Computed values

formula & space group & case & theory & remark & result \\
\hline
rhombohedral Ni$_3$HgInS$_2$ & R-3m & - & phonons alone in PBEsol, at 300 K & - & electron MFP at 300 K 9.4 nm \\
KNa2BP2 & C2/m & - & DD-RSH-CAM & - & theoretical energy gap 3.20 eV \\
hexagonal ZrBrCl & P-6m2 & - & vdW-DF-cx & - & atomic volume 22.9 Å³ per atom \\
RbK(BF4)F & P3m1 & - & PBEsol & - & ρ$_{calc}$ 2.99 g/cm³ \\
InSb2S4I & C2/m & - & r²SCAN+rVV10 & - & heat of formation -0.46 eV/atom \\
avogadrite (potassium fluoborate) & Pnma & - & r²SCAN+rVV10 & without LO-TO splitting & maximum zone-center phonon frequency (no LO-TO splitting) 1164 cm⁻¹ \\
LuCu2Si2 & I4/mmm & - & r2SCAN & - & ρ$_{ph}$(300 K) along the best-conducting direction (r2SCAN) 9.48 μΩ-cm \\
hexagonal CaCuZn$_3$Al & P-6m2 & - & PBEsol & - & atomic volume 16.6 Å³ per atom \\
Ti2NbRe & Fm-3m & - & r2SCAN & - & atomic volume 16.1 Å³ per atom \\
MnP-type palladium monogermanide & - & wavelength: 633, thickness: 10 & PBEsol, for the best-conducting or the mean polarisation & - & energy of the first plasmon for the polarisation of highest conductivity or averaged over polarisations 17.39 eV \\
tetragonal Sr$_4$Bi$_2$O & I4/mmm & - & r²SCAN+rVV10 & - & heat of formation -1.74 eV/atom \\
Zn3InGaS5 & R3m & - & r²SCAN+rVV10 & - & conduction-band density of states effective mass 1.84 m0; smallest principal value of the conduction-band effective mass tensor 0.61 m0; largest principal value of the conduction-band effective mass tensor 2.64 m0; CB to CB+1 separation ΔE at the CBM k-point 0.65 eV; hole density-of-states effective mass 3.50 m0; hole effective mass in the lightest direction 0.39 m0 \\